GGA-PBEsol run on HfPd3 [Pm-3m] (remark: doubtful) finished: mean density of states in a window of roughly ±0.4 eV centred on EF = 0.565 states/eV per atom
GGA-PBEsol run on MgGePAs [I212121, No. 24] finished: computed bandgap = 1.15 eV
r²SCAN run on Y3PdZn3Ge2 [P-62m, No. 189] finished: computed bandgap = 0.00 eV
MACE-MPA-0+D3(BJ) (machine-learned potential) run on ordered W0.75Mo0.25S1.25Te0.75 [Pm, No. 6], N substitutional on S (NS) (site 4 of 5), 1 out of 10 finished: ΔE_sub = 1.72 eV
AM05 run on TaV3Fe4P4 [Pm, No. 6] (remark: doubtful: it includes the strain energy of another functional's geometry) finished: enthalpy of formation = -0.98 eV/atom
MACE-MPA-0 (machine-learned potential) run on Au3Ag [Pmm2, No. 25], neutral Au-on-Ag antisite (AuAg), supercell of 32 atoms, under silver-rich conditions finished: E_f = 0.16 eV
DSH+SOC run on CdZn2Se2Te [Cm, No. 8], S substitutional on Se (SSe) (next to 4 Zn), 1 out of 12 finished: computed widest gap in the density of states around EF = 2.101 eV, computed gap between the highest occupied and lowest unoccupied levels = 2.101 eV
HSE run on rock-salt SnSe, Cu substitutional on Sn (CuSn), 1 out of 16 (remark: doubtful: the cells may differ in a second way, such as a distortion that only some of them made, so their differences needn't come from the stated change) finished: ΔE_sub = 0.33 eV
HSE run on ZnSnSbBi, (11-20) film, about 9 Å thick (on the ordered crystal's own axes), with As for the outermost Bi finished: ionization potential (IP) = 4.88 eV
r²SCAN run on (110)-oriented ScAgZn2 surface [F-43m, No. 216], thickness t = 9.0 Å finished: work function = 4.14 eV
r2SCAN+rVV10 run on Co4B6O13 [I-43m], Fe substituting for Co, 1 in 8 (remark: not the ground state) finished: net spin magnetisation per cell = 25 Bohr magnetons, largest local magnetic moment (spin contribution) = 3.486 Bohr magnetons
rSCAN run on Cu2SiSe3 [Cmc21, No. 36] finished: computed bandgap = 0.94 eV
SevenNet-0 (machine-learned potential) run on Zn2OS [I-42d, No. 122] finished: elastic stiffness constant C44 = 48.96 GPa, Poisson's ratio (Voigt–Reuss–Hill average) = 0.330, aggregate compressional wave velocity VP = 5.126 km s⁻¹, vt (polycrystal) = 2.581 km s⁻¹, θD^el = 343.1 K
GGA-PBEsol run on Zr2Si [I4/mcm], Cr substituting for Zr, 25% Cr finished: mean density of states in a window of roughly ±0.4 eV centred on EF = 0.753 states/eV per atom, spin polarisation near the Fermi level = 21.55 %, net spin magnetisation per cell = 1.23 Bohr magnetons, largest local magnetic moment (spin contribution) = 1.678 Bohr magnetons
BEEF-vdW run on Ca2IrB [R3m, No. 160], C substitutional on B (CB), 1 out of 13 finished: mean density of states in a window of roughly ±0.4 eV centred on EF = 0.614 states/eV per atom
GGA-PBEsol run on MgPdGa [P-62m], (10-10) surface, 21.3 Å film finished: surface formation energy = 1.19 J/m^2